DFT results

InGaZnO$_{4}$ (indium gallium zinc oxide) in #10, Zn–H defect pair (Zn$_\text{Ga}$–H$_\text{i}$), ordered cations, spin moment of 1 μB in the +1 charge state and 0 μB in the 0 charge state / hybrid DFT (HSE06) (remark: such values missed their lab check) / effective phonon energy ħΩ in charge state +1, along the +1/0 configuration coordinate: 22 meV / lattice relaxation energy in charge state 0, starting from the relaxed structure of charge state +1: 1.04 eV / Huang–Rhys factor for lattice relaxation after the charge-state change +1 → 0, evaluated in charge state 0: 30 / effective phonon energy ħΩ in charge state 0, along the +1/0 configuration coordinate: 30 meV / emission linewidth at 0 K for electron capture by the +1 charge state: 0.50 eV
bixbyite In$_{2}$O$_{3}$, In-site Li (LiIn), In site with O coordination number 6 and average bond distance 2.19 Å, supercell moment 1 μB for charge -1, 0 μB for charge -2 / DFT (r2SCAN) (remark: one charge is never the lowest (negative U); such values missed their lab check) / effective phonon energy ħΩ in charge state -1, along the -1/-2 configuration coordinate: 23 meV / lattice relaxation energy in charge state -2, starting from the relaxed structure of charge state -1: 0.86 eV / Huang–Rhys factor for lattice relaxation after the charge-state change -1 → -2, evaluated in charge state -2: 24 / effective phonon energy ħΩ in charge state -2, along the -1/-2 configuration coordinate: 30 meV
β-Ga$_{2}$O$_{3}$, Ga-site Cr (CrGa), Ga site with O coordination number 6 and average bond distance 2.00 Å, supercell moment 1 μB for charge +2, 2 μB for charge +1, metastable atomic arrangement for charge +2 / DFT (r2SCAN) (remark: may be a broken-symmetry spin state; one charge would lose its carrier to a band; such values missed their lab check) / effective phonon energy ħΩ in charge state +2, along the +2/+1 configuration coordinate: 33 meV / lattice relaxation energy in charge state +1, starting from the relaxed structure of charge state +2: 0.72 eV / Huang–Rhys factor for lattice relaxation after the charge-state change +2 → +1, evaluated in charge state +1: 15 / effective phonon energy ħΩ in charge state +1, along the +2/+1 configuration coordinate: 39 meV / emission linewidth at 0 K for electron capture by the +2 charge state: 0.49 eV
zircon-type HfSiO$_{4}$, Si-site Al (AlSi), net magnetization 2 μB (q = +1), 1 μB (q = 0) / hybrid DFT (HSE06) (remark: the same atoms are lower as another defect; such values missed their lab check) / effective phonon energy ħΩ in charge state +1, along the +1/0 configuration coordinate: 28 meV / lattice relaxation energy in charge state 0, starting from the relaxed structure of charge state +1: 0.99 eV / Huang–Rhys factor for lattice relaxation after the charge-state change +1 → 0, evaluated in charge state 0: 24 / effective phonon energy ħΩ in charge state 0, along the +1/0 configuration coordinate: 33 meV / emission linewidth at 0 K for electron capture by the +1 charge state: 0.46 eV